crystal & symmetry & functional & calculated least direct gap [eV] \\
\hline
CsNbB$_{2}$O$_{6}$ & Pmn2$_{1}$, #31 & DFT (r2SCAN) & 4.00 \\